Rb<sub>2</sub>Li<sub>2</sub>Cd<sub>2</sub>Se<sub>3</sub>S (C2) was studied in HISS+SOC, where its calculated smallest direct gap equals 2.887 eV. Within MACE-MPA-0 (machine-learned potential), La<sub>2</sub>CaAl (P4mm) is found to have an elastic constant C44 of 27.46 GPa, a Poisson's ratio (Hill average) of 0.225, a longitudinal speed of sound in a polycrystal of 3.500 km/s, a transverse speed of sound in a polycrystal of 2.086 km/s and an elastic Debye temperature of 216.2 K. Within PET-OMAD-S (machine-learned potential), GaAlAsBi (P3m1) (remark: without LO-TO splitting) is found to have a highest zone-center phonon of 337 cm⁻¹. CaGaH<sub>5</sub> (P2<sub>1</sub>) (+2% biaxial strain in the (001) plane) was studied in HSE06, where its calculated band gap equals 3.35 eV. Within r2SCAN+D3(BJ)-ATM, Ge<sub>2</sub>SnS<sub>2</sub>Se<sub>4</sub> (P3m1) is found to have a volume of 23.2 Å³ per atom. CSi3 (P2/m) was studied in HSE06, where its calculated band gap equals 0.00 eV. LuSi<sub>2</sub>NbO<sub>8</sub> (I-4m2) was studied in PBEsol, where its formation energy equals -2.98 eV per atom. Co2AlGe2 (P-3m1) (+1% biaxial strain in the (0001) plane) was studied in WC, where its density of states within about 0.2 eV of the Fermi level equals 0.367 states/eV per atom. Ag<sub>3</sub>NbS<sub>3</sub>Se (R3m) was studied in LDA, where its hole mass (harmonic mean over directions) equals 0.633 m_e. Within PBEsol, Ga<sub>4</sub>AlP<sub>2</sub>As<sub>3</sub> (R3m) (+3% biaxial strain in the (0001) plane, other dimensions held) is found to have a lowest optical phonon at the zone centre (negative if imaginary) of 45.82 cm⁻¹. Within SevenNet-l3i5 (machine-learned potential), YAgS<sub>2</sub> (Pmm2) is found to have a lowest optical phonon at the zone centre (negative if imaginary) of 14.96 cm⁻¹. Mg2CdZn2S5 (I-4m2) was studied in PET-OMAD-S (machine-learned potential), where its volume equals 21.6 Å³ per atom.